crystal  symmetry  system  functional  remark  result
Mg2GeO4  Cmmm  no spin  r²SCAN+U  -  formation enthalpy -2.58 eV/atom
rhombohedral Hf$_{3}$CdB$_{4}$ (0001) surface  No. 166  -  DFT-r2SCAN  -  surface energy σ 1.59 J m⁻²
Ta6Pt  R-3m  -  DFT-r2SCAN  -  formation enthalpy -0.20 eV/atom
orthorhombic La$_{3}$Co$_{4}$Ni$_{11}$  No. 65  -  DFT-r2SCAN  -  energy above the convex hull of competing phases 36 meV per atom; density of states at the Fermi level 0.57 per eV per atom
CaMgCoSnS4  P21/m  -  DFT-r2SCAN  -  volumetric mass density 3.53 g/cm3; energy above the convex hull of competing phases 91 meV per atom; cohesive energy of the solid 4.14 eV/atom
rhombohedral YScO$_{2}$ (01-18) surface  No. 166  -  DFT-r2SCAN  -  surface energy σ 0.94 J m⁻²
monoclinic VAsO$_{4}$F  No. 13  -  r²SCAN+U+rVV10  the magnetic order is undecided  largest atomic magnetic moment 0.83 Bohr magnetons; spontaneous magnetization 0.17 T; energy of the lowest non-ferromagnetic order relative to the ferromagnetic state 0.0 meV per magnetic atom
trigonal TiFeAs$_{2}$  No. 164  -  DFT-r2SCAN  -  incompressibility 87 GPa
trigonal CuMgMnPtSe$_{4}$  No. 156  -  r²SCAN+rVV10  -  mean atomic volume 19.5 Å3/atom
cubic Ni$_{2}$AlSi  No. 225  -  DFT-PBEsol  -  mean atomic volume 11.2 Å3/atom
LiSi2N3  Cmc21  -  DFT-r2SCAN  -  volumetric mass density 3.00 g/cm3; energy above the convex hull of competing phases -108 meV per atom; cohesive energy of the solid 5.54 eV/atom
monoclinic BiSbSe$_{4}$  No. 12  -  r²SCAN+rVV10  -  volumetric mass density 6.47 g/cm3; energy above the convex hull of competing phases 11 meV per atom; cohesive energy of the solid 2.98 eV/atom